Simulation summary

crystal  symmetry  method  remark  highest Γ-point phonon frequency [cm-1]
V5MoRu4 intermetallic  P4/mmm  MACE-MPA-0 (machine-learned potential)  without LO-TO splitting  300